Simulation summary

| compound | system | functional | result |
|---|---|---|---|
| HfNCl3 on the Hf/N-terminated (100) surface of HfN | - | rev-vdW-DF2 | shortest Hf-N distance (adsorbate Hf, surface N) 2.14 angstrom; minimum Hf(ads)-Hf(surf) bond distance 3.00 angstrom; shortest Cl-Hf distance (adsorbate Cl, surface Hf) 2.59 angstrom; shortest N-Hf distance (adsorbate N, surface Hf) 1.97 angstrom; maximum Hf-Cl bond length within the adsorbate 2.71 angstrom; hafnium–nitrogen bond length in the adsorbate 1.90 angstrom |
| HfCl4 on beta-Si3N4 (10-10) having 4.5 NH2/nm² plus 4.5 NH/nm² | non-dissociative adsorption, θ = 0.76 nm⁻² | r²SCAN+rVV10 | shortest adsorbate–surface Hf–N distance 2.30 angstrom; closest H···Cl hydrogen-bonding contact, surface N-H as donor 2.38 angstrom; largest change in hafnium-chlorine bond length on adsorption 0.172 angstrom |